DFT results

Calculations on the (311) surface of CaF2 in Fm-3m, No. 225 (8.2 Å thick film) with PBEsol yield an ionization energy of 7.1 eV. As measured, CaF2 (Fm-3m) has an ionisation energy of 11.96 eV (printed as work function, counted from valence band top).
Calculations on the neutral point defect Ta_Hf (site 2 of 3) in Hf5Ta2C7 in P-1, No. 2 (28-site supercell) with optB88-vdW yield a density of states within about 0.4 eV of the Fermi level of 0.226 states/eV per atom.
With PBEsol, we obtain for the (11-20) surface of CoNi2Cu in R-3m, No. 166 (6.2 Å thick film) a net moment of 0.8 μB/atom.
Calculations on a neutral O interstitial in BaIr2 in P4332 (24-atom cell) with PBEsol yield a density of states within about 0.4 eV of the Fermi level of 0.580 states/eV per atom.
Calculations on Ca8Mg3Zn3 in Amm2, No. 38 with PBEsol yield a volume of 29 Å³/atom.
Calculations on Ta4IrRhNi16 in P-1 with GAM (remark: doubtful: it includes the strain energy of another functional's geometry) yield an energy of formation of -0.2 eV/atom.
With r2SCAN, we obtain for the neutral point defect V_Cs in Cs2NbOCl5 in I4mm, No. 107 (36-site supercell) a calculated widest gap near the Fermi level of 2.557 eV and a calculated gap between filled and empty levels of 0.000 eV.
Calculations on a neutral Si interstitial in Y4SiSbTe2 in P2/m (32-atom cell) with PBEsol yield a density of states within about 0.4 eV of the Fermi level of 0.354 states/eV per atom.